With r²SCAN+rVV10, we obtain for the etch step (*O)3Si(CH3) + CF3(g) → (*O)3Si(CH2•) + CHF3(g) (CF3• taking H) on α-cristobalite SiO₂(101) surface with 4.9 single silanols/nm² (1.63 nm² surface cell) (remark: charges from the smooth valence density) a Bader charge of the reacting H atom at the transition state of 0.15 e.
With PBEsol on HSE06 geometries, we obtain for As on Si's site next to Mg on Si's site in 4H-SiC [P63mc] (4H polytype, charge +1, spin 1, on the hexagonal site of Si and the quasi-cubic site of Si, about Cs symmetry, nucleus: Si with 4 C at 1.85 to 1.89 Å, 3.77 Å from the atom with the most spin, mean of 2 alike) a net spin on the atom (in its Voronoi cell) of 0.011 electrons.
With PBEsol, we obtain for Al adatom at a close-packed Ir(100) step (remark: the same calculation in r2SCAN+rVV10 missed its lab check on barriers) a hopping barrier on the upper terrace of 1.123 eV, a hopping barrier along the step's foot of 0.767 eV, a barrier for descending the step by a hop, from its upper edge of 1.407 eV, a Ehrlich-Schwoebel barrier by a hop (descent saddle less terrace saddle) of 0.342 eV, a barrier for descending the step by exchange, from its upper edge of 1.767 eV and a Ehrlich-Schwoebel barrier by exchange (descent saddle less terrace saddle) of 0.702 eV.
Calculations on a V_O–2H complex near the HfO₂/GaN(0001) interface (amorphous HfO₂ on GaN(0001) (Ga face), interface no. 1, 0.8 Å from the interface into the HfO₂) with r²SCAN (remark: one site in one model; one charge is only metastable; the passivant doesn't stay bonded at the defect; the same calculation in HSE06 missed its lab check) yield a transition level above valence band of GaN (+2/+1) of 4.09 eV.
Calculations on an interfacial O-vacancy–NH complex at the orthorhombic HfO₂(100)/amorphous SiO₂ interface (in orthorhombic HfO₂, 0.7 Å from interface 1) with HSE06 (remark: one site in one model; a metastable level; the passivant doesn't stay bonded at the defect; includes a wider rearrangement of the stack; its depth differs with its charge; this method missed its lab check) yield a transition level above valence band of orthorhombic HfO2 (+6/+5) of 1.84 eV and a transition level above valence band of orthorhombic HfO2 (+5/+4) of 1.52 eV.
Calculations on a C atom (bonded to 3 H and Si; one of 2 alike) of intact adsorbed SiMe2Cl2 on uncovered (111) face of rhodium (coverage 1.01 × 10¹⁴ cm⁻²) with r²SCAN ΔSCF on r²SCAN+rVV10 geometries (remark: not checked against measurements; at best metastable, as a reacted form is lower; the hole is probably overscreened in this small cell) yield a core-level C 1s binding-energy shift (relative to C bonded to 3 H and Si in gaseous SiMe2Cl2, after adding the adsorbate-free surface's work function) of -0.78 eV and a final-state (screening) part of the C 1s shift (relative to C bonded to 3 H and Si in gaseous SiMe2Cl2, after adding the adsorbate-free surface's work function) of -2.04 eV.
With transition-state theory on HSE06-D3(BJ)//r²SCAN+rVV10 with a ωB97M-V cluster correction, we obtain for the etch step (*Si)2(*SiCl)SiCl + Cl(g) → (*Si)(*SiCl)SiCl2 + *Si• (Cl• breaking the Si-Si back bond; biaxially strained by +2%) on mono-Cl-terminated Si(100)-(2×1) (one Cl bonded to each dimer atom) (1.23 nm² surface cell) (remark: r2SCAN+rVV10 missed its lab check on barriers; a barrierless path may exist; semilocal DFT tends to lower or remove radicals' barriers; the saddle may be that of another motion; without the halogen atom's spin-orbit coupling) a log10 of the rate of crossing the barrier in s⁻¹ (from the gas at 1 Torr, per free site, 25 °C) of 5.0, a log10 of the rate of crossing the barrier in s⁻¹ (from the gas at 1 Torr, per free site, 250 °C) of 4.6 and a log10 of the rate of crossing the barrier in s⁻¹ (from the gas at 1 Torr, per free site, 600 °C) of 4.4.
Calculations on randomly distributed substitutional Os on Al sites in OsAl [Pm3̄m, #221] (defect concentration 12% on the Al sublattice, 6.1 per 100 sites overall, FM starting configuration, frozen lattice, orientationally averaged) with LDA + Kubo-Greenwood on PBEsol geometries (remark: spin-orbit coupling, which is left out, would probably raise it; relaxed without spin) yield a residual resistivity of one spin channel alone (spin parallel to the starting moments) of 100 μΩ cm and a residual resistivity of one spin channel alone (spin antiparallel to the starting moments) of 99 μΩ cm.
With PBEsol on rescaled r²SCAN geometries, we obtain for an isolated [111] nanowire with a diameter of 2 nm, made of IrAl [Pm3̄m, #221] (122 atoms/cell, cell formula Al₆₁Ir₆₁) a density of states at the Fermi level of 0.257 states/(eV atom).
With binary-encounter-Bethe (BEB) theory on G0W0 levels//ωB97X-D3(BJ), we obtain for gaseous InEt2(hmds) (name: (bis(trimethylsilyl)amido)diethylindium (INCA-1)) (remark: this method missed its lab check) a peak total electron-impact ionization cross section of 46.0 Å².
With binary-encounter-Bethe (BEB) theory on G0W0 levels//ωB97X-D3(BJ), we obtain for gaseous Te(NMe2) (name: (dimethylamido)tellurium) (remark: not checked against measurements) a total electron-impact ionization cross section at 8 eV of 0.0918 Å², a total electron-impact ionization cross section at 10 eV of 1.21 Å², a total electron-impact ionization cross section at 12 eV of 2.40 Å², a total electron-impact ionization cross section at 15 eV of 4.18 Å², a total electron-impact ionization cross section at 20 eV of 7.28 Å² and a total electron-impact ionization cross section at 30 eV of 11.4 Å².
Calculations on the etch step (*Ge)2GeBr2 → the surface without it + GeBr2(g) (GeBr2 leaving; once the site has reacted with 1 HBr) on Ge(111) with a monolayer of Br (one on each outermost Ge atom) (1.25 nm² surface cell) with r²SCAN+rVV10 (remark: includes the strain of a crowded layer) yield a change in the cell's outward dipole (at the transition state, from the surface before the step) of -0.09 e Å.